DFT results

rhombohedral CaLi4S2Se [#166], temperature: 300, bands: hse06, carriers: holes, doping: 19
functional: strained cells' levels (r²SCAN, without spin-orbit coupling)
deformation potential constant for holes: 2.8 eV